crystal & symmetry & case & theory & remark & result \\
\hline
tetragonal Ti$_3$FeRh$_2$(101) & #123 & d$_{slab}$ = 8.4 Å & hybrid DFT (HSE06) & - & N(E) within ~0.2 eV of E$_F$ 0.423 states/eV per atom \\
tetragonal Ti$_2$Ni$_2$Al(100) & #127 & d$_{slab}$ = 13.4 Å & DFT (r2SCAN) & - & N(E) within ~0.2 eV of E$_F$ 0.812 states/eV per atom \\
tetragonal Sc$_4$TiIr$_5$(110) & #123 & d$_{slab}$ = 6.5 Å & DFT (r2SCAN) & - & N(E) within ~0.2 eV of E$_F$ 0.602 states/eV per atom \\
hexagonal Sc$_6$AgTe$_2$(10$\bar{1}$0) & #189 & d$_{slab}$ = 20.2 Å & hybrid DFT (HSE06) & - & N(E) within ~0.2 eV of E$_F$ 0.744 states/eV per atom \\
trigonal ZrNiAuAl(10$\bar{1}$0) & #164 & d$_{slab}$ = 3.7 Å & N12 & - & N(E) within ~0.2 eV of E$_F$ 0.852 states/eV per atom \\
trigonal V$_4$Cr$_2$Mn$_3$(11$\bar{2}$0) & #164 & d$_{slab}$ = 8.0 Å & DFT (r2SCAN) & - & N(E) within ~0.2 eV of E$_F$ 0.909 states/eV per atom \\
Fe$_4$IrAl$_5$ & - & (110)-oriented film, thickness: approx. 8 Å & DFT (r2SCAN) & - & N(E) within ~0.2 eV of E$_F$ 0.480 states/eV per atom; spin polarisation in the vicinity of the Fermi level -31.08 %; largest atomic spin magnetic moment 2.748 μB \\
Fe5Pt2PdNi2 & Pmmm & (110) surface, 6.4 Å film & hybrid DFT (HSE06) & doubtful: the cells may be in different spin or electronic states, so their differences needn't come from the stated change & N(E) within ~0.2 eV of E$_F$ 0.292 states/eV per atom; spin polarisation in the vicinity of the Fermi level -13.37 %; largest atomic spin magnetic moment 3.631 μB \\
hexagonal AuInBi(11$\bar{2}$0) & #186 & d$_{slab}$ = 9.0 Å & rMS-RPBEl & - & N(E) within ~0.2 eV of E$_F$ 0.359 states/eV per atom \\
tetragonal Ta$_3$Au$_2$ & #139 & - & DFT (PBEsol) & - & N(E) within ~0.2 eV of E$_F$ 0.605 states/eV per atom; modulus of rigidity (Hill average) 77.65 GPa; Young's modulus (Voigt–Reuss–Hill average) 208.1 GPa; stiffness matrix element C11 276.9 GPa; stiffness matrix element C12 208.6 GPa; stiffness matrix element C13 165.5 GPa \\
monoclinic HfAu$_5$(100) & #12 & d$_{slab}$ = 13.2 Å & HSE12s & - & N(E) within ~0.2 eV of E$_F$ 0.376 states/eV per atom \\
trigonal WCo$_4$Al(10$\bar{1}$0) & #164 & d$_{slab}$ = 12.0 Å & HISS & - & N(E) within ~0.2 eV of E$_F$ 0.233 states/eV per atom; spin polarisation in the vicinity of the Fermi level 14.52 %; largest atomic spin magnetic moment 2.072 μB \\